DFT results

bare Cu(111) versus β-Si3N4(0001) with 6.0 Si-H and 6.0 NH per nm², initial uptake of (cyclopentadienyl)tris(dimethylamido)hafnium with no inhibitor, precursor at 10 Pa by transition-state theory on rev-vdW-DF2//r2SCAN+rVV10 (no better than guessing on published processes) (remark: this method missed its lab check on sticking probabilities; first steps on ideal surfaces, not a film's selectivity; this approach missed its lab check on selectivity; uptake on Cu(111) may be too high) => log10 relative uptake rate of Cu(111) with respect to the H-terminated surface of Si3N4 at 150 °C 21.2, log10 relative uptake rate of Cu(111) with respect to the H-terminated surface of Si3N4 at 250 °C 17.7, log10 relative uptake rate of Cu(111) with respect to the H-terminated surface of Si3N4 at 350 °C 15.3